## gaseous NiCl2(PH3), name: dichloro(phosphine)nickel
ωB97X-D3(BJ) results
Ni-Cl distance (center to ligand): 2.132 Å
Ni-P distance: 2.320 Å
Cl-Ni-Cl angle: 159 degrees
smallest Cl-Ni-P angle: 97 degrees
largest Cl-Ni-P angle: 104 degrees

## gaseous NiCl2
PBE0-D3(BJ) results
Ni-Cl distance (centre to ligand): 2.054 Å
intrinsic atomic orbital charge on the central Ni: 1.11 e
Bader charge on the central Ni: 1.05 e

## saddle point for the gas-phase NiCl2 + HCOOH → Ni(HCOO)Cl + HCl protonolysis reaction, triplet pathway
ωB97X-D3(BJ) results
Ni-Cl distance (breaking bond): 2.35 Å
Ni-Cl Mayer bond order (breaking bond): 0.52
H-O distance (breaking bond): 1.39 Å
H-O Mayer bond order (breaking bond): 0.24
Ni-O distance (forming bond): 1.99 Å
Ni-O Mayer bond order (forming bond): 0.69